Simulation summary

Task: estimate the PBE result for Sc3GaO6 [R3, #146].
Answer: excess enthalpy over a mechanical mixture of R-3c Sc2O3 and R-3c Ga2O3 22.36 meV atom⁻¹

Task: estimate the PBEsol result for ScGaO3 [R3c, #161].
Answer: excess enthalpy over a mechanical mixture of R-3c Sc2O3 and R-3c Ga2O3 29.25 meV atom⁻¹